First-principles data

clean Si(111)-2×2 with adatoms, band of the antisymmetric Si-H stretch of SiH3 bonded to Si (2 modes per cell) at the reacting site after the step SiH4(g) → SiH3* + H* (at an adatom and the nearest rest atom (bare Si and bare Si)), cell area 1.5 nm² by DFT (PBEsol) (remark: the product may have lower forms) → ω_harm (intensity-weighted mean) 2137 cm⁻¹